Calculated properties

Compound & Symmetry & Case & Theory & Remark & Result \\
\hline
F_O defect in amorphous InGaZnO$_4$ & - & on a threefold-coordinated O site with Ga (1.89, 1.89 Å) and In (2.20 Å) neighbors in the pristine host & HSE06 & a learned potential made the glass; not checked against measurements; one site in one model & charge-state transition level (+/-) under the CBM -0.68 eV \\
c-boron nitride & - & N$_{\mathrm{i}}$, charge 0, spin 1/2, about D2 symmetry, nucleus: B with 4 N at 1.55 to 1.56 Å, 6.03 Å from the atom with the most spin, mean of 4 alike & r2SCAN on HSE06 geometries & - & ¹¹B quadrupolar coupling constant C$_Q$ 0.08 MHz; net unpaired spin inside the atomic Voronoi polyhedron 0.001 electrons \\
wurtzite Al0.75Sc0.25N with Y on 8.33% of the cation sites & - & (0001) film at -3% biaxial strain, one quasi-random Al32Sc12Y4N48 cell & r2SCAN & not checked against measurements & unit-cell dimension a 3.188 Å; c-axis lattice constant 5.206 Å \\
Ru & P63/mmc & adsorbed atomic Cl on the (0001) surface, unreconstructed, with the A step (close-packed, with a square microfacet), on the vicinal (01-19) surface with terraces 10.5 Å wide on average, between A and B steps in turn, one Cl per 8.1 Å of step, with Cl at the step, in an fcc hollow, bonded to 1 Ru of the step's edge and 2 Ru of the terrace & PBEsol & - & height h above the ideal (unrelaxed) step edge 1.81 Å; Δx from the unrelaxed step edge (+x towards the lower terrace) -1.45 Å; shortest Cl-Ru interatomic distance 2.42 Å \\
wurtzite gallium mononitride & P6$_3$mc & H$_{\mathrm{i}}$-B$_{\mathrm{Ga}}$ associate, charge +1, Cs symmetry, local vibrational mode: the 7th highest of 13 & r2SCAN & may lie within the host's longitudinal optical band & ¹¹B→¹⁰B isotope shift of the harmonic frequency for the defect's B atom 20.0 1/cm \\
gaseous CClI3 & - & name: chlorotriiodomethane & ωB97X-D3(BJ) & - & ZPE 0.198 eV; lowest vibrational frequency in the harmonic approximation 102 1/cm; maximum harmonic vibrational wavenumber 784 1/cm \\
Si dangling bond back-bonded to two N and one O near the Si$_4$O$_5$N$_2$/Si(001) interface & - & 4.1 Å into the amorphous Si4O5N2 from interface 1, total charge 0, reaction: Si-H + H′2 → Si-H′ + HH′ & r2SCAN + harmonic transition-state theory & one path at one site in one model; only H's modes are counted; no tunnelling; not checked against measurements & forward-rate isotope ratio, H over D, at T = 125 °C 1.8; forward-rate isotope ratio, H over D, at T = 400 °C 1.9; ratio of reverse rate constants for H and D, k$_r$(H)/k$_r$(D), at 125 °C 1.7; ratio of reverse rate constants for H and D, k$_r$(H)/k$_r$(D), at 400 °C 1.9 \\
NaTaO$_3$ with the perovskite structure & - & (001) film at +3% biaxial strain, space group Cc, pseudocubic axes a ≤ b, single domain at 0 K and fixed strain & r2SCAN+rVV10 with PBEsol's Born charges and ε∞ & this method missed its lab check; the field probably drives it into or near another form; the cell is polar, so this may be a frozen ferroelectric's response; the soft mode is very sensitive to the pseudopotentials & effective out-of-plane k value over ±1 MV/cm 66.1; induced OOP polarization at 1 MV/cm (dielectrically stiffer sense) 4.47 μC cm⁻²; electrostatic energy density stored at 1 MV/cm in the dielectrically stiffer direction along the film normal 2.06 J/cm³ \\
Y,Ce-codoped polar orthorhombic (Pca2_1) HfO$_2$ with Y on 12.5% and Ce on 6.25% of the cation sites and compensating vacancies on 3.12% of the O sites & - & fully relaxed (zero stress), one Hf$_{26}$Y$_4$Ce$_2$O$_{62}$ SQS realization, single ferroelectric domain, Voigt axes 1 ∥ long lattice vector and 3 ∥ P counted from fluorite & HSE06 & not checked against measurements; the polar phase is strongly distorted & C44 64 GPa; C55 60 GPa; C66 60 GPa \\
gas-phase reaction PBr2 → PBr + Br & - & - & a collision-limit estimate on r2SCAN-D4//PBE0-D3(BJ) & not checked against measurements & log10 of the upper limit to the high-pressure-limit rate constant (s⁻¹) at 200 °C -14.0; log10 of the upper limit to the high-pressure-limit rate constant (s⁻¹) at 300 °C -8.9; log10 of the upper limit to the high-pressure-limit rate constant (s⁻¹) at 400 °C -5.2 \\
reaction Ni(dmap)2* → Ni(CH3N(CH2)CH2CH(CH3)O)(dmap)* + H* on Ni(111) & - & dmap: 1-dimethylamino-2-propoxide & optB88-vdW//rev-vdW-DF2 & this method puts whole depositions too far uphill & ΔE$_{rxn}$ (species adsorbed separately) -0.21 eV \\
gaseous Si(allyl)(OMe)3 & - & name: (allyl)trimethoxysilane & binary-encounter-Bethe (BEB) theory on Hartree-Fock orbitals with an ωB97M-V threshold & not checked against measurements & maximum total ionisation cross section by electron impact 22.0 Å²; electron kinetic energy at the ionisation cross-section peak (E$_{peak}$) 82 eV \\